DFT results

## amorphous In-Ga-Zn oxide (In:Ga:Zn = 1:3:6), O atom (bonded to 1 Ga and 3 Zn; 2.78 Å from the defect) at interstitial H (charge -1; as H on metal; nearest metals Zn at 1.7 Å, Ga at 1.9 Å, Zn at 2.1 Å, Ga at 2.4 Å and Zn at 2.9 Å)
DFT-r2SCAN results
remark: such values missed their lab check; a learned potential made the glass; usually not the lowest form at this charge; the sign means little, as η is near 1
electric quadrupole coupling constant C_Q of the O-17 nucleus: -3.56 MHz
quadrupolar asymmetry parameter η_Q: 1

## α-cristobalite SiO2(101) with 4.9 single Si-OH groups per nm², etch step H(g) → H (on its neighbour O), with none of the surface's bonds parted, though O-Si is stretched to 2.3 Å (the first reaction of H• near the Si-O back bond of (*O)2(*S)SiF; S in place of one of the site's O neighbours), surface area of 1.63 nm² per cell
ωB97M-V//r2SCAN+rVV10 results
remark: not checked against measurements
adsorption energy before reaction (negative if bound): 0.04 eV
reaction energy ΔE_r from the isolated reactants to the product: 0.89 eV

## Ru [P63/mmc, hexagonal], pair of substitutional molybdenum (replacing ruthenium) and interstitial oxygen atoms, periodic simulation cell of 96 sites
RPBE on rescaled r2SCAN geometries results
remark: not checked against measurements; only an order of magnitude, with no vibrational entropy
common logarithm of the equilibrium pair formation constant at 100 °C (pairs over the product of unbound solutes, each normalised per host atom, at infinite dilution): 6.8
common logarithm of the equilibrium pair formation constant at 400 °C (pairs over the product of unbound solutes, each normalised per host atom, at infinite dilution): 4.0

## amorphous indium gallium zinc oxide with an atomic ratio of In:Ga:Zn = 2:1:3, Zn atom (bonded to 4 O; 3.00 Å from the defect) (the lower in coupling of 2 such) at interstitial H (charge -1; as a hydroxyl; nearest metals In at 2.5 Å, In at 2.5 Å, Zn at 2.9 Å, In at 2.9 Å and Zn at 3.0 Å)
LAK on r2SCAN geometries results
remark: such values missed their lab check; a learned potential made the glass; metals trap two of the electrons, and in HSE06 such forms are almost never as stable as charge +1; includes a lasting rearrangement of the glass
⁶⁷Zn quadrupole coupling constant (C_Q): -15.8 MHz

## baddeleyite-type HfO2, Sc_Hf-Zr_Hf complex, charge -1, atom: Zr with 7 O at 2.02 to 2.28 Å, part of the defect
r2SCAN ΔSCF results
remark: such values missed their lab check, which had only other elements
Zr 3d core-level shift with respect to Zr_Hf in the 0 charge state: -0.26 eV
initial-state term of ΔE_B(Zr 3d) (reference: Zr on the Hf site, defect charge 0): -0.26 eV
final-state component of the Zr 3d CLS (vs. Zr_Hf with q = 0): 0.00 eV

## a-Ga-Zn-O (cation ratio Ga:Zn = 1:1), Ga atom (bonded to 5 O at 1.86 to 2.04 Å), no defects, quench #7
r2SCAN with semicore states results
remark: such values missed their lab check; a learned potential made the glass
⁷¹Ga C_Q: -12.9 MHz

## a bilayer of HfSSe (S-Hf-Se from the bottom) on GaSe with its upper layer shifted 1/6 of the cell's long diagonal from AbbA AbC stacking, sites lettered from the bottom, anions in capitals, strained to a common lattice, AbbA BcA is at 1/3
r2SCAN+rVV10 results
remark: not checked against measurements
stacking energy relative to AbbA BcA: 43.19 meV per unit cell
d_int (distance between the layers' facing atomic planes): 3.505 angstrom
electrostatic potential difference (vacuum above minus vacuum below): -130.9 mV

## the gas-phase ion-pair formation e⁻ + SiH2(NMe2) → SiH2⁻ + NMe2⁺ (rearranged) + e⁻
ωB97M-V//ωB97X-D3(BJ) results
remark: not checked against measurements
thermochemical threshold E_th(0 K): 7.64 eV

## hydroxylated rutile SnO2(110), with 4.7 terminal OH and 4.7 bridging OH per nm², ordered monolayer of the aminosilane C16H37NSi (O-H* + R-SiMe2(NMe2) → O-SiMe2R* + HNMe2, R = dodecyl), areal density 2.33 nm⁻², 1-molecule supercell
r2SCAN+rVV10 on rev-vdW-DF2 geometries results
remark: this kind of calculation missed its lab check; sensitive to the slab's thickness; such changes were mostly too negative
work function shift ΔΦ on coating (vacuum-level step, excluding band bending): -0.12 eV

## AlN(0001) with OH and H2O coadsorbed in a 3:1 ratio and occupying all top-layer Al sites, band of the torsion of OH2 bonded to Al (mixed with the Al-O stretch of OH bonded to Al; one mode per cell), in-plane cell area of 1.0 nm²
DFT-PBEsol results
remark: not checked against measurements; the slab has an unscreened polarization field
absolute IR intensity A per cell (E-field perpendicular to the surface): 5.0 km/mol

## P42/nmc-phase Hf0.25Zr0.75O2 whose cation sites are 6.25% Al and whose O sites are 1.56% vacant, the vacancies compensating the dopant, σ = 0, single SQS configuration, Zr23Hf7Al2O63
HSE06 on r2SCAN+rVV10 geometries results
remark: not checked against measurements
highest occupied level relative to that of the polar Pca2_1 phase, aligned at the anions: -0.13 eV
ΔE_CBM vs polar Pca21 phase (anion alignment): 0.18 eV

## Cu [Fm-3m, cubic], interstitial Cu at the dislocation whose line lies at 60° to its 1/2⟨110⟩ Burgers vector, slip vector 1/2⟨110⟩ on (111), line sense along ⟨110⟩, one defect per 7.6 Å of dislocation length
RPBE on PBEsol geometries results
remark: the same calculation in r2SCAN missed its lab check; may not be converged with the cell's size
binding energy to the dislocation (positive = attractive): 1.67 eV